Simulation summary

BaCuGa2 [Cmcm] by r2SCAN+rVV10 => magnetic moment 0.00 μB per atom